1. CdTaSbO6 [P-31c, trigonal]: r²SCAN ΔE(VB1–VB2) 0.08 eV